Calculated properties

| compound | symmetry | system | measured | theory | remark | result |
|---|---|---|---|---|---|---|
| barium titanium tin oxide (BaTi₂SnO₆) | #160 | - | - | r2SCAN+rVV10 | - | formation energy -2.99 eV per atom |
| SiC | R-3m | - | SiC (3C, F-43m): electronic permittivity = 6.38 (298 K) | r2SCAN+rVV10 with independent particles and HSE06's gap | - | electronic permittivity by independent particles 6.95; spread of the onset of absorption between polarisations 0.66 eV; limiting solar efficiency of a film 500 nm thick 16.2 %; absorption coefficient at 589 nm 0.92 per μm |
| As₂Te₂S | #166 | - | - | r2SCAN+D4 | - | magnetic moment 0.00 μB per atom |
| 6R-lead diiodide | #166 | - | - | a fit to the RPA's screening (on r2SCAN's bands) | - | inverse range of the screening 1.11 Å⁻¹ |
| Zr₄N₃H | #221 | - | - | DFT-r2SCAN | - | volume 12.1 Å³ per atom |
| TlVO₃ (thallium(I) metavanadate) | #8 | - | - | r2SCAN+rVV10 | - | lowest optical vibration 85 cm⁻¹; highest vibration at Γ, with the longitudinal shift 983 cm⁻¹ |
| barium palladium hydride (BaPdH₂) | #123 | - | - | DFT-PBEsol | - | logarithmic mean energy of the phonons that couple 34.1 meV; London penetration depth without defects 46 nm; coherence length without defects 3196 nm; spread of the superconducting gap over the Fermi surface 166 %; product of λ and the phonons' mean square energy 1508 meV² |
| LiI | P63mc | - | LiI (Fm-3m): static permittivity = 16.85 | r2SCAN+rVV10 | - | static dielectric constant 4.8 |
| lithium lutetium magnesium nitride (LiLuMgN₂) | #156 | - | - | Boltzmann equation in r2SCAN | - | share of the lattice thermal conductivity that is tunnelling between modes at 300 K by the Boltzmann equation in r2SCAN 4 %; mean lattice thermal conductivity in r2SCAN at 300 K 8.7 W/(m K); ratio of the best direction's lattice thermal conductivity to the worst's at 300 K by the Boltzmann equation in r2SCAN 2.86; lattice thermal conductivity in its worst direction at 300 K by the Boltzmann equation in r2SCAN 3.87 W/(m K); mean width of the phonons, as a share of their frequency, at 300 K by the Boltzmann equation in r2SCAN 1.5 % |
| lanthanum palladium silicide (La₃Pd₄Si₄) | #71 | - | - | DFT-r2SCAN | - | magnetic moment 0.00 μB per atom |
| MgZrRu2 | Fm-3m | - | - | r2SCAN+rVV10 | - | formation energy -0.30 eV per atom |
| TlICl | R-3m | - | - | r2SCAN+rVV10 | - | volume 43.2 Å³ per atom |
| Ti3Ta2S7 | P3m1 | wavelength: 633, thickness: 10 | - | r2SCAN+D4, for the best-conducting or the mean polarisation | - | energy of the lowest plasmon for the best-conducting or the mean polarisation 21.66 eV |
| CuMg₂IBr₄ | #11 | - | - | r2SCAN+rVV10 | - | density-of-states mass of the electrons 0.33 mₑ; electron mass in the lightest direction 0.32 mₑ; electron mass in the heaviest direction 0.39 mₑ; electrons' distance to the next band at their edge 1.09 eV; density-of-states mass of the holes 2.16 mₑ; hole mass in the lightest direction 0.37 mₑ |
| lithium rhodium antimonide (LiRh₂Sb) | #194 | - | - | DFT-r2SCAN | the magnetic order is undecided | largest atomic moment 0.33 μB; magnetisation 0.13 T; size of the spin polarisation at Fermi level 36 %; lead of parallel spins over the best other order 4 meV per magnetic atom |
| thorium iridium boride (ThIr₃B₂) | #191 | - | - | DFT-r2SCAN | - | density 16.49 g/cm³; energy above competing phases 15 meV/atom; cohesive energy 7.36 eV/atom; states at Fermi level 0.30 per eV per atom |
| lithium lanthanum antimonide (LiLaSb₂) | #129 | - | - | DFT-r2SCAN | - | energy above competing phases -35 meV/atom; states at Fermi level 0.15 per eV per atom |
| In₂SiS₄ | #3 | - | - | r2SCAN+rVV10 | - | calculated least direct gap 1.76 eV |
| intermetallic LiHg₂Sn | #123 | - | - | DFT-r2SCAN | - | volume 22.0 Å³ per atom |
| AgInGeSe4 | I-4 | - | - | DFT-r2SCAN | - | formation energy -0.45 eV per atom |
| delafossite LaCuO₂ | #166 | temperature: 300 | - | Boltzmann equation in PET-MAD, on a structure that the potential relaxed and DFT didn't | - | mean lattice thermal conductivity at 300 K by the Boltzmann equation in a learned potential 14.39 W/(m K); lattice thermal conductivity in its best direction at 300 K by the Boltzmann equation in a learned potential 15.78 W/(m K); lattice thermal conductivity in its worst direction at 300 K by the Boltzmann equation in a learned potential 13.7 W/(m K); ratio of the best direction's lattice thermal conductivity to the worst's at 300 K by the Boltzmann equation in a learned potential 1.15; mean lattice thermal conductivity with one isotope of each element at 300 K by the Boltzmann equation in a learned potential 14.44 W/(m K); mean width of the phonons, as a share of their frequency, at 300 K by the Boltzmann equation in a learned potential 2.6 % |
| 1T-Nb2CS2 | P-3m1 | - | - | r2SCAN+rVV10 | - | magnetic moment 0.00 μB per atom |
| HfCl₄ (hafnium(IV) chloride) | #13 | - | - | r2SCAN+rVV10 | - | calculated band gap 4.31 eV |
| Bi₂ZnTiO₆ (bismuth zinc titanate) | #107 | - | - | DFT-r2SCAN | - | density-of-states mass of the electrons 0.36 mₑ; electron mass in the lightest direction 0.34 mₑ; electron mass in the heaviest direction 0.42 mₑ; electrons' distance to the next band at their edge 0.57 eV; density-of-states mass of the holes 3.98 mₑ; hole mass in the lightest direction 1.46 mₑ |